Q: What does r²SCAN+rVV10 give for the TiGe$_2$(010)/MgAl$_2$C$_2$(0001) interface (remark: this method failed a lab check: work of separation)?
A: The work of interfacial separation is 1.01 J/m².

Task: estimate the HSE06 result for Cu_i at the C54-TiSi$_2$(111)/Si(001) interface (1.12×10¹⁴ per cm²) (remark: another sort of site lies lower; an idealized interface; the same calculation in r2SCAN failed its lab check).
Answer: E$_{seg}$ (from bulk Si) -1.67 eV, segregation energy referenced to the C54-TiSi$_2$ interior (negative favours the interface) -1.96 eV, dopant redistribution energy from Si bulk into C54-TiSi$_2$ bulk 0.29 eV and dopant-induced shift of the electron Schottky barrier 0.09 eV